We ran PBEsol on rescaled r2SCAN geometries on a free-standing (111) slab, 0.47 nm thick, of Al-Sc compound Al₃Sc (space group Pm3̄m) (2 atomic layers, 300 K, current along [10-1]) (remark: not checked against measurements) and found that its conductance per unit width in the ballistic limit (Fermi energy shifted by -0.2 eV) is 5.79 G₀/nm, its conductance per unit width in the ballistic limit (Fermi energy shifted by -0.1 eV) is 5.37 G₀/nm, its conductance per unit width in the ballistic limit (Fermi energy shifted by +0.1 eV) is 4.96 G₀/nm and its conductance per unit width in the ballistic limit (Fermi energy shifted by +0.2 eV) is 4.55 G₀/nm.
We ran HSE06 on r2SCAN geometries on Bi substituting for Si at the 90° Shockley partial in Si (space group Fd3̄m) (Burgers vector 1/6⟨112⟩, line along ⟨110⟩, glide plane (111), core structure: glide set, with the double-period reconstruction, one defect per 15.4 Å of line) (remark: not checked against measurements) and found that its ground-state charge of the core-segregated defect with EF at the middle of the band gap is 1 e and its equilibrium charge state q in the bulk for EF = E_VBM + Eg/2 is 1 e.
When Ti-site Ni in titanium silicide (TiSi₂) (space group Fddd) is calculated with r2SCAN (remark: not checked against measurements), the Ni impurity formation energy, referenced to bulk Ni and bulk Ti is 2.29 eV.
We ran transition-state theory on rev-vdW-DF2//r2SCAN+rVV10 on the reaction [C4H9S]* + Hf(MeCp)2Me2 → Me* + [C4H9S]Hf(MeCp)2Me (Hf(MeCp)2Me2 = dimethylbis(methylcyclopentadienyl)hafnium) at a full inhibitor layer of butanethiol (bound by BuSH + OH* → C4H9S* + H2O; 3.3 per nm²) on OH-terminated amorphous HfO₂ (6.7 OH nm⁻²) (1.19 nm² cell, gas at 10 Pa) (remark: not checked against measurements; an unconfirmed saddle; one patch of a glass that a learned potential made; with estimated vibrations) and found that its Arrhenius activation energy Ea with the adsorbed state as initial state, T = 250 °C is 1.53 eV, its base-10 logarithm of the unimolecular rate constant from the adsorbed state in s⁻¹ at 250 °C is -3.9 and its log10 of the fraction of impinging molecules that react at 250 °C is -16.3.
We ran PBE0-D3(BJ)//ωB97X-D3(BJ) on the gas-phase ion-pair formation e⁻ + n-C6H14 → CH3CH2CH2CH2CH2⁺ (rearranged) + CH3⁻ + e⁻ (parent molecule: hexane) (remark: not checked against measurements) and found that its thermochemical threshold at 0 K is 10.65 eV.
When the gas-phase reaction Al(C2H5)2(dmap) → Al(dmap) + CH3CH2CH2CH3 (dmap: 1-dimethylamino-2-propoxide) is calculated with r2SCAN-D4//PBE0-D3(BJ) (remark: not checked against measurements), the enthalpy of reaction at 298 K is 144.8 kJ mol⁻¹.
We ran B3LYP-D4/C-PCM on the intermediate in the aqueous cleavage of the Si-N bond of Si(OH)3-NHSi(CH3)3 (a cluster model of SiCN) by acid hydrolysis with H3O⁺ (3 further explicit waters, etchant at 1 mol/L, associative path; at this point: adduct) and found that its Si–N(leaving group) distance is 1.910 Å.
We ran PBEsol on tetragonal P42/nmc Hf₀.₅Zr₀.₅O₂ with Pb substituting 9.38% of the cation sites and charge-compensating vacancies on 4.69% of the O sites (stress-free, one quasi-random Zr15Hf14Pb3O61 cell) (remark: not checked against measurements; the tetragonal cell is distorted, and is tetragonal only on average) and found that its shortest axis of the pseudocubic unit cell is 5.099 Å, its middle pseudocubic lattice parameter is 5.139 Å and its pseudocubic long-axis length is 5.196 Å.
We ran a collision-limit estimate on PBE0-D3(BJ) with Lindemann falloff on the gas-phase reaction HfCp2Cl2 → HfCpCl2 + Cp (remark: not checked against measurements) and found that its log10 of the upper-bound rate coefficient in s⁻¹ (300 °C, 100 Pa N₂ buffer gas) is -13.0.
We ran PBEsol on wurtzite Al0.75Sc0.25N with Y on 8.33% of the cation sites ((0001) film at +1% biaxial strain, one quasi-random Al32Sc12Y4N48 cell, uniform polarization reversal through the layered hexagonal structure) (remark: the same calculation in r2SCAN+rVV10 missed its lab check; real films switch at far lower fields) and found that its intrinsic coercive field for forward switching, from the steepest slope of the energy path is 18.1 MV/cm and its theoretical intrinsic coercivity from the steepest slope of the polarization-reversal path, backward is 16.9 MV/cm.
When the gas-phase dissociative electron attachment e⁻ + ZnEt(nPr) → Zn(nPr) + C2H5⁻ is calculated with r2SCAN-D4//ωB97X-D3(BJ) (remark: not checked against measurements), the thermochemical threshold at 0 K is 3.00 eV.
When CGe₃Mo₅ (space group P6₃/mcm) (r2SCAN structure) is calculated with r2SCAN, the Fermi velocity averaged over the Fermi surface is 3.19 ×10⁵ m/s.
We ran PBE0-D3(BJ)//ωB97X-D3(BJ) on gaseous Ta(tBu)Cl4 (name: (tert-butyl)tetrachlorotantalum) (remark: not checked against measurements) and found that its VIE is 9.78 eV, its adiabatic ionisation energy is 7.99 eV, its vertical electron affinity is 1.87 eV, its adiabatic electron affinity is 2.13 eV and its first VDE of the corresponding monoanion is 2.40 eV.
We ran PBEsol on AlN (wurtzite), Ca content 8.33% and Sn content 8.33% of cation sites (stress-free, one quasi-random Al40Ca4Sn4N48 cell) (remark: the same calculation in r2SCAN+rVV10 missed its lab check) and found that its εxx^∞ (x ⊥ c) is 4.98 and its out-of-plane optical dielectric constant (parallel to c) is 5.24.
When AlH₂(CH₂CHCH₂) adsorbed on the Al/Ir-terminated IrAl(110) surface is calculated with detailed balance with unit sticking on r2SCAN+rVV10//rev-vdW-DF2 (remark: the same calculation in rev-vdW-DF2 missed its lab check on binding energies; a bond is so stretched that an adsorbate may be little more than its pieces), the log10 of the desorption rate constant in s⁻¹ at 200 °C is -27.3, the log10 of the desorption rate constant in s⁻¹ at 300 °C is -19.6 and the log10 of the desorption rate constant in s⁻¹ at 400 °C is -14.2.
We ran LC-ωPBE-D3(BJ)/SMD//B3LYP-D4 on the aqueous cleavage of the B-O bond of B(OH)2-OSi(OH)3 (a cluster model of borosilicate glass) by HO2⁻ (keeping its O-O bond) (3 further explicit waters, etchant at 1 mol/L, associative path) (remark: this method missed its lab check; the change with temperature is unreliable) and found that its log10(k_Eyring/s⁻¹) per bond at 80 °C with 1 mol/L etchant is 5.2.